formula & symmetry & system & theory & result \\
\hline
LaPb2TaO6 & C2/m & (001) biaxial strain, ε = +3% & MACE-MPA-0 (machine-learned potential) & E_strain 10.50 meV atom⁻¹; mean in-plane stress σ_∥ (positive = tensile) 3.405 GPa \\
PdHg7 & Pmm2 & with the lattice vectors of PdAg7 & PBEsol & electronic density of states near the Fermi level (within about 0.2 eV) 0.261 states/eV per atom \\
ordered Sc0.375Al0.625N & Pm & - & PBEsol & wavenumber of the lowest-lying optical phonon at the Brillouin zone centre (negative if imaginary) 135.9 1/cm; mean clamped-ion dielectric constant 5.568; orientationally averaged refractive index in the long-wavelength limit 2.360 \\
ZrMoGeSi3 & Amm2 & uniaxial strain ∥ [100]: -2.25% & PBEsol & longest Mo bond length in the first coordination shell 2.763 angstrom; mean transverse strain ε_trans 0.433 % \\